According to r²SCAN, an isolated As impurity in D019 La₃Al has an enthalpy of solution of As substituting for Al of -2.61 eV, a heat of solution of arsenic on the aluminum sublattice at the solubility limit of 1.07 eV and an As_Al defect relaxation volume ΔV_rel of -10.2 Å^3.